| crystal | space group | theory | calculated band gap [eV] |
|---|---|---|---|
| BaNiCo2Cl8 | P-3 | hybrid DFT (HSE06) | 4.21 |
| AsCuFr2I6 | Fm-3m, no. 225 | hybrid DFT (HSE06) | 0.52 |
| Ce2Cl12Cs5 | C2/m, no. 12 | r2SCAN+U | 0.00 |
| Co4Fe4O23Sr8 | Imm2, no. 44 | hybrid DFT (HSE06) | 0.00 |